TeSeO4 in Ima2, (010)-oriented surface / r²SCAN / E_surf: 0.4 J/m²
Al4CdAs4S in R3m, (11-20)-oriented surface / r2SCAN+rVV10 / E_surf: 0.9 J/m²
Zr4Ti3 in P63/m, (10-11) surface / r²SCAN / E_surf: 2.0 J/m²
AlZr4C3 in P6_3/mmc, (0001)-oriented surface / r²SCAN / E_surf: 1.9 J/m²
CrVC2 in P4/mmm, (001)-oriented surface / PBEsol / E_surf: 1.4 J/m²
Sn5La4Si2 in Pmm2, (111)-oriented surface / r²SCAN / E_surf: 0.7 J/m²
IrMnZr in Imma, (103)-oriented surface / r²SCAN / E_surf: 2.2 J/m²
β-Al3Y in R-3m, (20-25)-oriented surface / r²SCAN / E_surf: 1.3 J/m²
NaTeF5 in Pnma, (011)-oriented surface / r2SCAN+rVV10 (remark: perhaps lowered by a distortion) / E_surf: 0.4 J/m²
ZrNiAl in P-62m, (10-11) surface, no spin / r²SCAN / E_surf: 2.1 J/m²
ZnMg2S3 in Cc, (101)-oriented surface / r²SCAN / E_surf: 0.6 J/m²
Ni2HfGe in Fm-3m, (111) surface, no spin / r²SCAN / E_surf: 1.7 J/m²
Pd2MgLa2 in P4/mbm, (100)-oriented surface / r²SCAN / E_surf: 1.0 J/m²
ScPd3Au2 in Cmmm, (131) surface / r²SCAN / E_surf: 1.3 J/m²
Ga4As3N in P-43m, (100)-oriented surface / r2SCAN+rVV10 / E_surf: 0.9 J/m²
AlAcO3 in Pm-3m, (110)-oriented surface / r2SCAN+rVV10 / E_surf: 1.9 J/m²